Computed values

aluminum tin selenide AlSnSe3 (P-31m), lattice parameters set to InSnSe3 values; HSE12s; computed Eg: 0.60 eV